According to r²SCAN+rVV10, amorphous Sn64Ga27Zn9 oxide (remark: a learned potential made the glass; this method failed its lab check; its conductivities tend to be low) has a thermal conductivity (Allen-Feldman, 600 K) of 0.961 W m⁻¹ K⁻¹.